{"compound": "(001)-oriented rutile VO2 surface", "space_group": "P4_2/mnm, tetragonal", "system": "4.3 Å thick", "method": "DFT-PBE", "D(E) averaged from about 0.2 eV below to about 0.2 eV above E_F [states/eV per atom]": 0.363, "spin polarisation near the Fermi level [%]": 98.80, "maximum site-projected spin moment [μB]": 0.631}
{"compound": "VNbO4", "space_group": "Imm2, orthorhombic", "method": "RPBE", "D(E) averaged from about 0.2 eV below to about 0.2 eV above E_F [states/eV per atom]": 0.173, "spin polarisation near the Fermi level [%]": 82.31, "maximum site-projected spin moment [μB]": 1.582}
{"compound": "O1-CoO2", "method": "DFT (LDA)", "remark": "doubtful: the pseudopotential, basis or grid may have caused an error", "D(E) averaged from about 0.2 eV below to about 0.2 eV above E_F [states/eV per atom]": 0.816, "spin polarisation near the Fermi level [%]": -61.37, "maximum site-projected spin moment [μB]": 0.676}
{"compound": "(10-10)-oriented L11 NiCu surface", "space_group": "R-3m, rhombohedral", "system": "6.4 Å thick", "method": "DFT (LDA)", "D(E) averaged from about 0.2 eV below to about 0.2 eV above E_F [states/eV per atom]": 1.235}
{"compound": "(001)-oriented RuIr surface", "space_group": "Pmmn, orthorhombic", "system": "14.2 Å thick", "method": "DFT-PBE", "D(E) averaged from about 0.2 eV below to about 0.2 eV above E_F [states/eV per atom]": 1.242}
{"compound": "(10-11)-oriented RhCo surface", "space_group": "R-3m, rhombohedral", "system": "4.5 Å thick", "method": "DFT (r2SCAN)", "D(E) averaged from about 0.2 eV below to about 0.2 eV above E_F [states/eV per atom]": 1.009, "spin polarisation near the Fermi level [%]": -23.69, "maximum site-projected spin moment [μB]": 2.135}
{"compound": "(11-20)-oriented WMo2N3 surface", "space_group": "P-6m2, hexagonal", "system": "8.5 Å thick", "method": "DFT-PBE", "D(E) averaged from about 0.2 eV below to about 0.2 eV above E_F [states/eV per atom]": 0.574}
{"compound": "Ir3Pt", "space_group": "Pmmn", "method": "DFT-PBEsol", "D(E) averaged from about 0.2 eV below to about 0.2 eV above E_F [states/eV per atom]": 1.051}